Crystal & Space group & Method & Result \\
\hline
C$_{12}$H$_{12}$Br$_2$CdN$_2$ & C2/c & r²SCAN+rVV10 & minimum H–C interatomic distance 1.08 Å; minimum N–C interatomic distance 1.33 Å; nearest-neighbour spacing d(C–C) 1.38 Å; minimum N–Cd interatomic distance 2.35 Å; minimum Cd–Br interatomic distance 2.69 Å \\
Ba$_3$NiC$_4$ & C2/m & DFT-r2SCAN & nearest-neighbour spacing d(C–C) 1.30 Å; minimum Ni–C interatomic distance 1.80 Å; minimum Ba–C interatomic distance 2.93 Å \\
C$_{14}$H$_{18}$Br$_2$N$_2$ & P1 & r²SCAN+rVV10 & minimum H–N interatomic distance 1.05 Å; minimum C–H interatomic distance 1.08 Å; minimum C–N interatomic distance 1.33 Å; nearest-neighbour spacing d(C–C) 1.36 Å; minimum H–Br interatomic distance 2.14 Å \\
Ti4ZnGaC2 & P-6m2 & DFT-r2SCAN & minimum Ti–C interatomic distance 2.11 Å; minimum Ti–Ga interatomic distance 2.82 Å; minimum Ti–Zn interatomic distance 2.86 Å \\
Cs3AgCa2Cl9 & P-3m1 & r²SCAN+rVV10 & minimum Ag–Cl interatomic distance 2.58 Å; minimum Ca–Cl interatomic distance 2.67 Å; minimum Cs–Cl interatomic distance 3.70 Å \\
Sc$_4$Ir$_3$Pt & R$\bar{3}$m & DFT-r2SCAN & minimum Sc–Ir interatomic distance 2.77 Å; minimum Sc–Pt interatomic distance 2.81 Å \\
Zn$_2$PdF$_6$ & P$\bar{3}$1m & DFT-r2SCAN & minimum Zn–F interatomic distance 2.02 Å; minimum Pd–F interatomic distance 2.20 Å \\
Na$_3$U$_2$VS$_6$ & C2/m & DFT-r2SCAN & minimum V–S interatomic distance 2.61 Å; minimum U–S interatomic distance 2.75 Å; minimum Na–S interatomic distance 2.86 Å \\